Computed values

formula & symmetry & case & method & remark & formation energy [eV/atom] & measured \\
\hline
InAlO3 & R32, rhombohedral & - & SCAN & doubtful: it includes the strain energy of another functional's geometry & -2.5 & - \\
K2Be2AsSb & P-6m2, hexagonal & - & DFT (PBEsol) & - & -0.3 & - \\
Sr2MgReS6 & Fm-3m & started as Fm-3m & DFT (r2SCAN) & - & -1.2 & - \\
ScB7N8 & Cmm2, orthorhombic & - & PBE+D3(BJ) & - & -1.0 & - \\
Hf3ZrO8 & P1, triclinic & - & DFT (PBEsol) & doubtful: it includes the strain energy of another functional's geometry & -3.5 & - \\
In2PSb & R3m, rhombohedral & - & DFT (r2SCAN) & doubtful: it includes the strain energy of another functional's geometry & -0.2 & - \\
InCu3O2 & Cmme, orthorhombic & - & MACE-MPA-0 (machine-learned potential) & - & -0.5 & - \\
MgZn2S3 & P3m1 & - & DFT (PBE) & - & -1.0 & - \\
Ru2PdNiSi2 & P-6m2, hexagonal & - & DFT (PBE) & - & -0.3 & - \\
SbNbS4 & P3m1, trigonal & - & PBE+D3(BJ) & - & -0.6 & - \\
K2WF4Cl2 & P4/mmm, tetragonal & - & DFT (LDA) & doubtful: it includes the strain energy of another functional's geometry & -1.9 & - \\
BaCaTi2O6 & I-42m & - & DFT (PBE) & doubtful: it includes the strain energy of another functional's geometry & -3.1 & - \\
anatase HfO2 & - & - & DFT (PBE) & - & -3.6 & HfO2 (phase not stated): formation enthalpy = -271 kcal/mol (298 K) \\
NdCo2Ag7 & I4/mmm, tetragonal & - & DFT (PBE) & - & 0.4 & - \\
InGaO3 II & - & - & DFT (PBE) & - & -1.7 & - \\
HfZr3O8 & Pmm2 & - & DFT (PBEsol) & doubtful: it includes the strain energy of another functional's geometry & -3.6 & - \\